Compound	System	Theory	Remark	Net s spin on the atom (in its PAW sphere) [electrons]	Net p spin on the atom (in its PAW sphere) [electrons]	Net d spin on the atom (in its PAW sphere) [electrons]
amorphous In-Ga-O with In:Ga = 1:5	In atom (neighbours O at 2.13, 2.16, 2.20, 2.25 and 2.39 Å; nearest metal Ga at 3.00 Å; 2.0 Å from the defect) with the most spin in its sphere at an O vacancy (charge +1; the missing O was bonded to 1 In and 2 Ga; nearest metals In at 2.0 Å, Ga at 2.0 Å, Ga at 3.1 Å, Ga at 3.1 Å and Ga at 3.5 Å)	LAK on r2SCAN geometries	a learned potential made the glass; this form is never the stable one in HSE06	0.102	0.057	0.006